Simulation summary

Calculations on C4H12I4N2 (space group P-1) with r²SCAN+D3(BJ) (remark: doubtful) yield an electron effective mass m* of 1.34 mₑ.